Computed values

Within HSE06, Ba2Cu2ZnO2S2 (#139) is found to have a crystal density of 5.976 g cm⁻³, a mean nearest-neighbour (NN) spacing of 2.369 Å, a cell parameter a of 4.094 Å, a cell length c of 18.68 Å and a ⟨dNN⟩ (Ba site, 4-fold coordination) of 2.714 Å. Pd2Pb (#194) was studied in r2SCAN, where its crystal density equals 12.90 g cm⁻³, its mean nearest-neighbour (NN) spacing equals 2.752 Å, its cell parameter a equals 4.659 Å, its cell length c equals 5.751 Å and its ⟨dNN⟩ (Pb site, 11-fold coordination) equals 2.920 Å. Within r2SCAN, CdO (#225) (+1.6% biaxial strain in the (001) plane) is found to have a crystal density of 7.956 g cm⁻³, a mean nearest-neighbour (NN) spacing of 2.326 Å, a min. O–1NN distance of 2.326 Å, a first-shell O bond distance (max.) of 2.400 Å and a strain perpendicular to the (001) plane of -1.515 %. In experiments on unstrained CdO (cubic, Fm-3m), the density is 8150 kg/m³ (298 K). ScNi4Zn (F-43m) (+0.75% biaxial strain in the (001) plane) was studied in r2SCAN, where its crystal density equals 7.611 g cm⁻³, its mean nearest-neighbour (NN) spacing equals 2.483 Å, its min. Zn–1NN distance equals 2.755 Å, its first-shell Zn bond distance (max.) equals 2.903 Å and its strain perpendicular to the (001) plane equals -0.740 %. ordered PbS0.25Se0.5Te0.25 (#69) was studied in r2SCAN, where its crystal density equals 7.868 g cm⁻³ and its mean nearest-neighbour (NN) spacing equals 3.036 Å. Within r2SCAN, HfZr2CrC4 (#1) (Cm order) is found to have a crystal density of 8.002 g cm⁻³ and a mean nearest-neighbour (NN) spacing of 2.246 Å. In8N3As4Sb (#156) was studied in r2SCAN, where its crystal density equals 5.980 g cm⁻³, its mean nearest-neighbour (NN) spacing equals 2.389 Å, its cell parameter a equals 4.048 Å and its cell length c equals 27.05 Å. Within r2SCAN+D3(BJ), VSSe (#8) (spins alternating (010) planes) is found to have a crystal density of 4.856 g cm⁻³ and a mean nearest-neighbour (NN) spacing of 2.383 Å.